compound & system & method & remark & mean formation energy per adsorbate (6.9 per nm², against I2(g)) [eV] & mean formation energy per adsorbate (7.9 per nm², against I2(g)) [eV] \\
\hline
I adlayer on the mixed Al/Rh-terminated RhAl(110) surface & A = 1.01 nm² & optB88-vdW//rev-vdW-DF2 & not checked against measurements & -1.49 & -1.30 \\